Computed values

When a neutral vacant C site (Va_C) in Nb3CN2 (R32) (24-atom cell, from the pure elements) is calculated with DFT (LDA), the defect formation energy is 1.87 eV.
When the (010) SnGeSi4 surface (Imm2) (4.0 Å film, hydrogen-capped) is calculated with PET-OMAD-S (machine-learned potential), the surface formation energy with respect to the bulk and H2 molecules is 0.198 J m-2.